Computed values

Compound	Space group	Functional	Result
Hf5Te4	#87	r2SCAN meta-GGA	mean Bader basin volume (Hf) 17.4 Å³; mean Bader basin volume (Te) 32.7 Å³
BaSrGaGe	#38	r2SCAN meta-GGA	mean Bader basin volume (Ba) 31.6 Å³; mean Bader basin volume (Sr) 23.6 Å³; mean Bader basin volume (Ga) 36.4 Å³; mean Bader basin volume (Ge) 38.3 Å³
Sr2PdIn7	#115	r2SCAN meta-GGA	mean Bader basin volume (Sr) 22.0 Å³; mean Bader basin volume (Pd) 26.7 Å³; mean Bader basin volume (In) 29.0 Å³
Sn3SbAs4	#65	r2SCAN meta-GGA	mean Bader basin volume (Sn) 22.1 Å³; mean Bader basin volume (Sb) 24.2 Å³; mean Bader basin volume (As) 25.4 Å³
Rb2NaHgCl5	#36	r2SCAN+rVV10	mean Bader basin volume (Rb) 27.4 Å³; mean Bader basin volume (Na) 9.8 Å³; mean Bader basin volume (Hg) 20.9 Å³; mean Bader basin volume (Cl) 34.0 Å³
AgRhF6	#225	r2SCAN meta-GGA	mean Bader basin volume (Ag) 17.6 Å³; mean Bader basin volume (Rh) 9.9 Å³; mean Bader basin volume (F) 15.6 Å³
Ba6Pt2S	R-3	r2SCAN meta-GGA	mean Bader basin volume (Ba) 47.0 Å³; mean Bader basin volume (Pt) 47.3 Å³; mean Bader basin volume (S) 38.4 Å³
Pd3GeAs	#26	r2SCAN meta-GGA	mean Bader basin volume (Pd) 17.6 Å³; mean Bader basin volume (Ge) 15.1 Å³; mean Bader basin volume (As) 20.5 Å³
pyrochlore NaSbO3	-	r2SCAN meta-GGA	mean Bader basin volume (Na) 9.9 Å³; mean Bader basin volume (Sb) 8.8 Å³; mean Bader basin volume (O) 15.5 Å³
K4Ag3Br10	#139	r2SCAN+rVV10	mean Bader basin volume (K) 23.7 Å³; mean Bader basin volume (Ag) 16.5 Å³; mean Bader basin volume (Br) 37.3 Å³
Ag6MgF8	#148	r2SCAN meta-GGA	mean Bader basin volume (Ag) 17.1 Å³; mean Bader basin volume (Mg) 4.4 Å³; mean Bader basin volume (F) 12.0 Å³
CsRbTl2Br4	#10	r2SCAN+rVV10	mean Bader basin volume (Cs) 39.1 Å³; mean Bader basin volume (Rb) 30.1 Å³; mean Bader basin volume (Tl) 34.2 Å³; mean Bader basin volume (Br) 44.0 Å³
Cs3Pb2I2Cl5	#139	r2SCAN+rVV10	mean Bader basin volume (Cs) 41.5 Å³; mean Bader basin volume (Pb) 23.2 Å³; mean Bader basin volume (I) 60.9 Å³; mean Bader basin volume (Cl) 34.5 Å³
Cs2PbPoSe	#11	r2SCAN+rVV10	mean Bader basin volume (Cs) 41.4 Å³; mean Bader basin volume (Pb) 32.6 Å³; mean Bader basin volume (Po) 59.6 Å³; mean Bader basin volume (Se) 45.3 Å³
RbCeHgSe3	#63	r2SCAN+rVV10	mean Bader basin volume (Rb) 28.4 Å³; mean Bader basin volume (Ce) 21.0 Å³; mean Bader basin volume (Hg) 24.7 Å³; mean Bader basin volume (Se) 36.9 Å³
Sr2NiAs3	#69	r2SCAN meta-GGA	mean Bader basin volume (Sr) 19.3 Å³; mean Bader basin volume (Ni) 18.5 Å³; mean Bader basin volume (As) 28.7 Å³
HfRh5Zn2	#139	r2SCAN meta-GGA	mean Bader basin volume (Hf) 11.7 Å³; mean Bader basin volume (Rh) 16.1 Å³; mean Bader basin volume (Zn) 10.7 Å³
Ta2Co2GaSb	#122	r2SCAN meta-GGA	mean Bader basin volume (Ta) 15.3 Å³; mean Bader basin volume (Co) 14.9 Å³; mean Bader basin volume (Ga) 15.9 Å³; mean Bader basin volume (Sb) 21.4 Å³
Sr2Al3Ge4	#64	r2SCAN meta-GGA	mean Bader basin volume (Sr) 18.3 Å³; mean Bader basin volume (Al) 11.7 Å³; mean Bader basin volume (Ge) 29.8 Å³
NiIrSe4	#10	r2SCAN+rVV10	mean Bader basin volume (Ni) 10.9 Å³; mean Bader basin volume (Ir) 17.0 Å³; mean Bader basin volume (Se) 21.5 Å³
Mg6Sb2N	Fm-3m	r2SCAN meta-GGA	mean Bader basin volume (Mg) 9.0 Å³; mean Bader basin volume (Sb) 49.6 Å³; mean Bader basin volume (N) 21.0 Å³
Ni5PtAl2	#55	r2SCAN meta-GGA	mean Bader basin volume (Ni) 12.6 Å³; mean Bader basin volume (Pt) 20.3 Å³; mean Bader basin volume (Al) 5.1 Å³
AcAg2BS4	I222	r2SCAN meta-GGA	mean Bader basin volume (Ag) 19.8 Å³; mean Bader basin volume (Ac) 24.1 Å³; mean Bader basin volume (B) 3.8 Å³; mean Bader basin volume (S) 23.4 Å³
Ag2TeO4	#55	r2SCAN meta-GGA	mean Bader basin volume (Ag) 17.7 Å³; mean Bader basin volume (Te) 9.4 Å³; mean Bader basin volume (O) 12.4 Å³